Simulation summary

Compound & Symmetry & Theory & Result \\
\hline
Ge3(PO4)F3 & P1 & r²SCAN & average second-order on-site IFC of Ge atoms 206 N/m; average second-order on-site IFC of P atoms 995 N/m; average second-order on-site IFC of O atoms 336 N/m; average second-order on-site IFC of F atoms 92 N/m \\
Sr$_{2}$N & R$\bar{3}$m, No. 166 & r2SCAN+rVV10 & average second-order on-site IFC of Sr atoms 88 N/m; average second-order on-site IFC of N atoms 84 N/m \\
Sr$_{4}$N$_{2}$S & Cmcm, No. 63 & r²SCAN & average second-order on-site IFC of Sr atoms 96 N/m; average second-order on-site IFC of N atoms 80 N/m; average second-order on-site IFC of S atoms 74 N/m \\
TaAs2 & C2/m & r²SCAN & average second-order on-site IFC of Ta atoms 283 N/m; average second-order on-site IFC of As atoms 177 N/m \\
AuO & C2/c, No. 15 & r²SCAN & average second-order on-site IFC of Au atoms 316 N/m; average second-order on-site IFC of O atoms 241 N/m \\
K$_{2}$CuNbS$_{4}$ & Fddd, No. 70 & r2SCAN+rVV10 & average second-order on-site IFC of K atoms 22 N/m; average second-order on-site IFC of Cu atoms 88 N/m; average second-order on-site IFC of Nb atoms 432 N/m; average second-order on-site IFC of S atoms 136 N/m \\
Mn$_{2}$Fe$_{21}$B$_{6}$ & Fm$\bar{3}$m, No. 225 & r²SCAN & average second-order on-site IFC of Mn atoms 101 N/m; average second-order on-site IFC of Fe atoms 183 N/m; average second-order on-site IFC of B atoms 184 N/m \\
InPSeS$_{3}$ & P1, No. 1 & r2SCAN+rVV10 & average second-order on-site IFC of In atoms 147 N/m; average second-order on-site IFC of P atoms 350 N/m; average second-order on-site IFC of Se atoms 137 N/m; average second-order on-site IFC of S atoms 154 N/m \\
VCoAs & Pnma, No. 62 & r²SCAN & average second-order on-site IFC of V atoms 150 N/m; average second-order on-site IFC of Co atoms 196 N/m; average second-order on-site IFC of As atoms 249 N/m \\
SrCF & C2/m, No. 12 & r²SCAN & average second-order on-site IFC of Sr atoms 111 N/m; average second-order on-site IFC of C atoms 479 N/m; average second-order on-site IFC of F atoms 67 N/m \\
H-type La$_{2}$Si$_{2}$O$_{7}$ & P$\bar{1}$, No. 2 & r²SCAN & average second-order on-site IFC of La atoms 183 N/m; average second-order on-site IFC of Si atoms 742 N/m; average second-order on-site IFC of O atoms 281 N/m \\
Sr6ZrO8 & Fm-3m & r²SCAN & average second-order on-site IFC of Sr atoms 126 N/m; average second-order on-site IFC of Zr atoms 336 N/m; average second-order on-site IFC of O atoms 121 N/m \\
LaAuOTe & Cmme, No. 67 & r²SCAN & average second-order on-site IFC of La atoms 156 N/m; average second-order on-site IFC of Au atoms 79 N/m; average second-order on-site IFC of O atoms 114 N/m; average second-order on-site IFC of Te atoms 102 N/m \\
SrVHTeO$_{6}$ & P2$_{1}$/c, No. 14 & r²SCAN & average second-order on-site IFC of Sr atoms 101 N/m; average second-order on-site IFC of V atoms 811 N/m; average second-order on-site IFC of H atoms 223 N/m; average second-order on-site IFC of Te atoms 434 N/m; average second-order on-site IFC of O atoms 252 N/m \\
PuPO4 & P21/c & r²SCAN & average second-order on-site IFC of Pu atoms 191 N/m; average second-order on-site IFC of P atoms 997 N/m; average second-order on-site IFC of O atoms 327 N/m \\
LiSrGaN2 & C2/m & r²SCAN & average second-order on-site IFC of Li atoms 87 N/m; average second-order on-site IFC of Sr atoms 109 N/m; average second-order on-site IFC of Ga atoms 263 N/m; average second-order on-site IFC of N atoms 180 N/m \\